First-principles data

At the PBE0-D3(BJ) on r2SCAN+rVV10 geometries level, the reaction Zn-O + HCl → Zn-Cl + H-O of one molecule with one Zn-O bond in amorphous-phase InGaZnO4 (at one 1.97 Å bond picked for a low product, with the attacked Zn bonded to 4 O, and the leaving O to 2 Zn and 2 In at angles of 84°, 113° and 166° to the bond) (remark: a learned potential made the glass) shows a calculated gap of the cell at Γ (before the molecule comes) of 3.34 eV. According to PBE0-D3(BJ) on r2SCAN+rVV10 geometries, the reaction Al-O + CH3OH → Al-OCH3 + H-O of one molecule with one Al-O bond in amorphous-phase LaAlO3 (at one 1.78 Å bond picked for a low transition state and for a low product, with the attacked Al bonded to 4 O, and the leaving O to 3 Al and 1 La at angles of 91°, 92° and 175° to the bond) (remark: a learned potential made the glass; the attacked bond doesn't fully break) has a calculated gap of the cell at Γ (at the transition state) of 6.12 eV and a calculated gap of the cell at Γ (in the product) of 6.17 eV. At the PBE0-D3(BJ) on r2SCAN+rVV10 geometries level, the reaction Si-Si + CH3OH → Si-OCH3 + H-Si of one molecule with one Si-Si bond in hydrogenated amorphous silicon, with 10% H (modelled as H12Si108) (at one 2.45 Å bond picked for a low transition state, with the attacked Si bonded to 1 H and 3 Si, and the leaving Si to 4 Si at angles of 109°, 119° and 122° to the bond) (remark: a learned potential made the glass) shows a calculated gap of the cell at Γ (before the molecule comes) of 2.33 eV, a calculated gap of the cell at Γ (with the molecule beside it, before it reacts) of 2.33 eV, a calculated gap of the cell at Γ (at the transition state) of 2.17 eV and a calculated gap of the cell at Γ (in the product) of 2.35 eV. According to PBE0-D3(BJ) on r2SCAN+rVV10 geometries, the reaction Si-O + CH3OH → Si-OCH3 + H-O of one molecule with one Si-O bond in a-SiOCN (11 at.% H, Si40O40N18C10H14 supercell) (one representative site, d(Si–O) = 1.64 Å, ∠Si–O–Si = 120°, attacked Si bound to 2 O + 2 C, leaving O to 2 Si) (remark: the glass is a bond-switching model) has a calculated gap of the cell at Γ (before the molecule comes) of 6.04 eV and a calculated gap of the cell at Γ (with the molecule beside it, before it reacts) of 6.03 eV. At the PBE0-D3(BJ) on r2SCAN+rVV10 geometries level, the reaction S-S + CH3OH → S-OCH3 + H-S of one molecule with one S-S bond in amorphous-phase GeS2 (bond length 2.05 Å at one typical site, S under attack bonded to 1 S and 1 Ge, leaving S to 1 S and 1 Ge, inclined 101° to the bond) (remark: a learned potential made the glass; the highest of 2 saddles) shows a calculated gap of the cell at Γ (at the transition state) of 2.71 eV. At the PBE0-D3(BJ) on r2SCAN+rVV10 geometries level, the reaction Si-O + HBr → Si-Br + H-O of one molecule with one Si-O bond in amorphous SiOₓ with x = 1.75 (modelled as Si40O70) (at one 1.63 Å bond picked as typical, with the attacked Si bonded to 3 O and 1 Si, and the leaving O to 2 Si at an angle of 147° to the bond) (remark: the glass is a bond-switching model; the attacked bond doesn't fully break; a higher saddle may lie on the way) shows a calculated gap of the cell at Γ (at the transition state) of 6.29 eV. At the r2SCAN+rVV10 level, the reaction Si-O + HCl → Si-Cl + H-O of one molecule with one Si-O bond in amorphous-phase Hf2Si2O5N2 (one representative site, d(Si–O) = 1.67 Å, ∠Si–O–Si = 129°, attacked Si bound to 2 O + 2 N, leaving O to 2 Si) (remark: a learned potential made the glass) shows a calculated gap of the cell at Γ (before the molecule comes) of 3.14 eV, a calculated gap of the cell at Γ (with the molecule beside it, before it reacts) of 3.11 eV and a calculated gap of the cell at Γ (in the product) of 3.09 eV. According to PBE0-D3(BJ) on r2SCAN+rVV10 geometries, the reaction Si-O + NH3 → Si-NH2 + H-O of one molecule with one Si-O bond in amorphous-phase Y2Si2O7 (local environment of one typical 1.64 Å bond: 4 O around the attacked Si, 1 Si and 2 Y around the leaving O, whose remaining bonds make 121° and 128° with that bond) (remark: a learned potential made the glass; the highest of 4 saddles; the H passes by way of another atom; a higher saddle may lie on the way) has a calculated gap of the cell at Γ (at the transition state) of 6.56 eV.